{"compound": "low-density a-InGaZnO4 model with ρ = 5.53 g·cm⁻³", "system": "O atom (bonded to 2 In and 2 Zn; 2.58 Å from the defect) at an O vacancy holding two H (charge 0; as two H on metals; the missing O was bonded to 2 In, 1 Ga and 1 Zn; nearest metals Ga at 1.7 Å, Zn at 2.1 Å, In at 2.5 Å, In at 2.8 Å and Ga at 2.9 Å)", "method": "LAK on r2SCAN geometries", "remark": "such values missed their lab check; a learned potential made the glass", "¹⁷O quadrupole coupling constant (C_Q) [MHz]": -1.69}